Simulation summary

1. tetragonal KHBr2 (I4/mcm): r²SCAN+rVV10 enthalpy of formation -1.15 eV per atom
2. MnCu2P2 (P-4m2): PBE enthalpy of formation -0.06 eV per atom
3. GeBr5Cl (C2): rev-vdW-DF2 enthalpy of formation -0.38 eV per atom
4. rhombohedral Pb2TeI2 (R-3m): vdW-DF3-opt2 enthalpy of formation -0.52 eV per atom
5. orthorhombic AcPd (Cmcm): r2SCAN enthalpy of formation -0.83 eV per atom
6. rhombohedral Ni2Po2Br (R-3m): r2SCAN enthalpy of formation -0.17 eV per atom
7. monoclinic I2O5 (P2_1/c): r²SCAN+D4 enthalpy of formation -0.27 eV per atom [lab value: formation enthalpy = -158.1 kJ/mol (298 K)]
8. tetragonal Cs2Ag2Cl (I4/mmm), ISPIN = 1: vdW-DF3-opt2 enthalpy of formation -0.79 eV per atom
9. orthorhombic CrSnSe2 (Cmcm): r²SCAN+rVV10 enthalpy of formation -0.41 eV per atom
10. Tc2RhSi2 (I4/mmm): r2SCAN enthalpy of formation -0.49 eV per atom
11. cubic ScRu2Sn (Fm-3m): r2SCAN enthalpy of formation -0.54 eV per atom
12. tetragonal Cs2TlBiF6 (I4/m): r2SCAN enthalpy of formation -2.62 eV per atom
13. tetragonal Tl2AgCuI4 (I-42m): r²SCAN+rVV10 enthalpy of formation -0.47 eV per atom
14. trigonal PdTe3Se2 (P-3m1): r²SCAN+rVV10 enthalpy of formation -0.17 eV per atom
15. cubic LiMgZnAl (F-43m): PBEsol enthalpy of formation -0.03 eV per atom
16. K2W3O9(TeO3) (P21/c): r2SCAN enthalpy of formation -2.16 eV per atom